DFT results

## GaAl5Se6, two-dimensional (2D) nanosheet
MS2 results
remark: doubtful: it includes the strain energy of another functional's geometry
heat of formation: -0.79 eV/atom